{"formula": "the reaction H2* → 2 H* on Rh(211) precovered with 5.6 Cl per nm²", "case": "1.07 nm² cell", "xc": "RPBE//rev-vdW-DF2", "remark": "not checked against measurements", "reaction energy at infinite separation of the adsorbed species [eV]": -0.44}
{"formula": "RuF5* dissociation to RuF4* + F* on the RuAl(110) surface exposing both Al and Ru", "xc": "rev-vdW-DF2", "remark": "this method puts whole depositions too far uphill", "reaction energy at infinite separation of the adsorbed species [eV]": -1.02}
{"formula": "hydrogenation of hfac* by NH3* to hfacH* and NH2* on Ir(100)", "case": "Hhfac: hexafluoroacetylacetone (enol), hfac: hexafluoroacetylacetonate", "xc": "RPBE//rev-vdW-DF2", "remark": "not checked against measurements", "reaction energy at infinite separation of the adsorbed species [eV]": -0.01}
{"formula": "α-cristobalite SiO2(101) with single silanols (one OH per surface Si) at 4.9 per nm²", "case": "reaction O-SnMe(NMe2)2* + O3 → O-Sn(NMe2)2(OOOMe)* (oxidant's insertion; following O-H* + SnMe(NMe2)3 → O-SnMe(NMe2)2* + HNMe2; the grafted Sn is bonded to one O of the surface), cell cross-section 1.63 nm² parallel to the surface", "xc": "rev-vdW-DF2//r²SCAN+rVV10", "remark": "not checked against measurements", "overall reaction energy, from the separated reactants to the product [eV]": -2.16}
{"formula": "reaction cyclo[CH2CH2CHCHCH]* → CpH* + H* on Al/Cu-terminated θ-CuAl2(101)", "xc": "RPBE//rev-vdW-DF2", "remark": "not checked against measurements", "reaction energy at infinite separation of the adsorbed species [eV]": 0.53}
{"formula": "amorphous GeS2", "case": "reaction Ge-S + H2S → Ge-SH + H-S of one molecule with one Ge-S bond, at one 2.14 Å bond picked for a low transition state, with the attacked Ge bonded to 3 S, and the leaving S to 2 Ge at an angle of 100° to the bond", "xc": "PBE0-D3(BJ) on r²SCAN+rVV10 geometries", "remark": "the same calculation in r2SCAN+rVV10 missed its lab check on reaction energies; a learned potential made the glass; the attacked bond doesn't fully break", "energy of reaction from the separated gas molecule and glass, negative when energetically favored [eV]": -1.02}
{"formula": "otherwise bare Ge(001)-(2×1) strained −1.5% in plane", "case": "reaction SiH3* → SiH2* + H* (decomposition of an adsorbed fragment; the group's H moves to a surface Ge atom that is two bonds from its site, and its Si atom bonds to a surface Ge atom that is two bonds from its site) at the two atoms of one dimer (Ge-SiH3 and Ge-H), cell cross-section 2.48 nm² parallel to the surface", "xc": "RPBE//r²SCAN+rVV10", "remark": "not checked against measurements; a state with two lone dangling bonds may have a lower, spin-polarized form", "Δ_rE [eV]": 0.54}
{"formula": "elementary step Al(CH3)ClF* → Al(CH3)Cl* + F* on D0₂₃-type ZrAl3(110) with Al termination", "xc": "rev-vdW-DF2", "remark": "this method puts whole depositions too far uphill", "reaction energy at infinite separation of the adsorbed species [eV]": 0.26}
{"formula": "reaction Co(tmeda)Cl2* → Co(tmeda)Cl* + Cl* on Si-terminated CoSi2(111)", "case": "tmeda: tetramethylethylenediamine", "xc": "RPBE//rev-vdW-DF2", "remark": "this method puts whole depositions too far uphill", "reaction energy at infinite separation of the adsorbed species [eV]": -0.42}
{"formula": "reaction Hf(NH2)CpCl3* → HfCp(NH)Cl3* + H* on Hf/N-terminated HfN(100)", "xc": "rev-vdW-DF2", "remark": "this method puts whole depositions too far uphill", "reaction energy at infinite separation of the adsorbed species [eV]": -0.67}
{"formula": "surface reaction NiCl2(ads) → NiCl(ads) + Cl(ads) on Al/Ni-terminated NiAl(110) initially covered with 12.8 H adatoms per nm²", "case": "0.94 nm² of surface per periodic cell", "xc": "rev-vdW-DF2", "remark": "this method puts whole depositions too far uphill; the layer rearranges into a higher form than its reference, and a lower one may exist", "reaction energy at infinite separation of the adsorbed species [eV]": -0.16}
{"formula": "ALD surface step SiH4* + F* → SiH3* + HF* on Ru(0001) with 11.8 nm⁻² of preadsorbed F", "case": "1.02 nm² of surface per periodic cell", "xc": "r²SCAN+rVV10//rev-vdW-DF2", "remark": "not checked against measurements; an adsorbed state may be short-lived", "reaction energy at infinite separation of the adsorbed species [eV]": -1.06}
{"formula": "surface reaction AlHI* → AlI* + H* over η2-CuAl(001) (Al/Cu termination, b < c < a setting)", "xc": "RPBE//rev-vdW-DF2", "remark": "this method puts whole depositions too far uphill", "reaction energy at infinite separation of the adsorbed species [eV]": 0.13}
{"formula": "surface reaction Al(CH3)2(ads) + NiCl2(ads) → Al(CH3)2Cl(ads) + NiCl(ads) on Al-terminated Ni2Al3(10-11)", "xc": "r²SCAN+rVV10//rev-vdW-DF2", "remark": "this method puts whole depositions too far uphill", "reaction energy at infinite separation of the adsorbed species [eV]": -0.01}
{"formula": "surface reaction cyclo[CCCHCHCH](ads) → cyclo[CCCCHCH](ads) + H(ads) on Ti5Si3(0001) with mixed Si/Ti termination", "xc": "optB88-vdW//rev-vdW-DF2", "remark": "not checked against measurements; the program warned about an electronic state", "reaction energy at infinite separation of the adsorbed species [eV]": -0.93}